Calculated properties

With LAK on r²SCAN geometries, we obtain for a Zn atom (bonded to 4 O; 3.69 Å from the defect) at an O vacancy holding one H (charge -1; as H on metal; the missing O was bonded to 1 In, 1 Ga and 1 Zn; nearest metals In at 2.0 Å, Zn at 2.1 Å, Ga at 2.6 Å, Ga at 3.2 Å and Zn at 3.5 Å) in amorphous In-Ga-Zn oxide (In:Ga:Zn = 1:2:1) (remark: such values missed their lab check; a learned potential made the glass; metals trap two of the electrons, and in HSE06 such forms are almost never as stable as charge +1; includes a lasting rearrangement of the glass) a QCC C_Q for Zn-67 of -17.6 MHz.

Calculations on a Zn atom (bonded to 4 O; 3.92 Å from the defect) at interstitial H (charge +1; as a hydroxyl; nearest metals Ga at 2.4 Å, In at 2.4 Å, In at 2.7 Å, Zn at 2.8 Å and Zn at 3.0 Å) in amorphous In-Ga-Zn-O (In:Ga:Zn = 2:1:2) with LAK on r²SCAN geometries (remark: such values missed their lab check; a learned potential made the glass) yield a QCC C_Q for Zn-67 of 31.1 MHz.

Calculations on a Zn atom (bonded to 4 O; 3.53 Å from the defect) at an O vacancy (charge 0; the missing O was bonded to 1 In and 3 Zn; nearest metals Zn at 1.6 Å, Zn at 1.7 Å, In at 2.2 Å, Zn at 2.6 Å and Zn at 3.1 Å) in In-Zn-O in the amorphous phase (In:Zn at. ratio 1:5) with LAK on r²SCAN geometries (remark: such values missed their lab check; a learned potential made the glass) yield a QCC C_Q for Zn-67 of 15.0 MHz.

Calculations on a Zn atom (bonded to 5 O at 1.97 to 2.38 Å) in amorphous In-Ga-Zn-O (In:Ga:Zn = 1:1:2) (pristine structure from quench run 5) with r²SCAN with semicore states (remark: such values missed their lab check; a learned potential made the glass) yield a QCC C_Q for Zn-67 of -12.1 MHz.

With HSE06 on r²SCAN geometries, we obtain for a Zn atom (bonded to 4 O at 1.91 to 2.01 Å) in Ga-Zn-O in the amorphous phase (Ga:Zn at. ratio 1:5) (pristine structure from quench run 2) (remark: such values missed their lab check; a learned potential made the glass) a QCC C_Q for Zn-67 of 14.3 MHz.

Calculations on a Zn atom (bonded to 6 O; 3.95 Å from the defect) at an O vacancy (charge 0; the missing O was bonded to 2 In and 1 Ga; nearest metals Ga at 1.8 Å, In at 1.8 Å, In at 2.7 Å, Ga at 2.9 Å and Zn at 3.3 Å) in amorphous InGaZnO4 of low density (5.53 g/cm³) with LAK on r²SCAN geometries (remark: such values missed their lab check; a learned potential made the glass) yield a QCC C_Q for Zn-67 of -29.2 MHz.

Calculations on a Zn atom (bonded to 4 O; 3.04 Å from the defect) at an O vacancy (charge +2; the missing O was bonded to 3 In and 1 Ga; nearest metals In at 2.2 Å, Ga at 2.2 Å, In at 2.4 Å, In at 2.7 Å and Zn at 3.0 Å) in amorphous In-Ga-Zn-O (In:Ga:Zn = 4:1:1) with HSE06 on r²SCAN geometries (remark: such values missed their lab check; a learned potential made the glass; includes a lasting rearrangement of the glass) yield a QCC C_Q for Zn-67 of 26.8 MHz.

Calculations on a Zn atom (neighbours O at 1.90, 1.93, 1.94 and 2.05 Å; nearest metal Zn at 2.81 Å; 3.14 Å from the defect) at interstitial H (charge +1; as a hydroxyl; nearest metals Zn at 2.3 Å, Zn at 2.5 Å, In at 2.7 Å, Zn at 2.7 Å and In at 2.9 Å) in In-Zn-O in the amorphous phase (In:Zn at. ratio 1:1) with LAK on r²SCAN geometries (remark: such values missed their lab check; a learned potential made the glass; includes a lasting rearrangement of the glass) yield a QCC C_Q for Zn-67 of 27.3 MHz and an asymmetry parameter η of the electric field gradient tensor of 0.58.